Simulation summary

[DFT (r2SCAN)] bixbyite In2O3 (space group Ia-3, cubic), Ga-on-In substitution (GaIn), S6-symmetric In site, charge +2: distance of the gallium atom from its nominal lattice position = 0.33 Å
[DFT (r2SCAN)] diamond-cubic Ge (space group Fd-3m, cubic), substitutional Ga (GaGe), charge -1: distance of the gallium atom from its nominal lattice position = 0.00 Å
[DFT (r2SCAN)] 3C-SiC (space group F-43m, cubic), Ga-on-Si substitution (GaSi), charge -1: distance of the gallium atom from its nominal lattice position = 0.00 Å